Calculated properties

According to DSH, Ru incorporated on the Ga sublattice in chalcopyrite copper gallium ditelluride (substitution level 1/10) (remark: doubtful: the run may have ended in a false, metastable or unconverged electronic or spin state) has a calculated widest gap in the density of states around EF of 0.404 eV and a calculated HOMO-LUMO gap of 0.000 eV. Experiment gives undoped CuGaTe2 (chalcopyrite, I-42d) a band gap of 1.23 eV.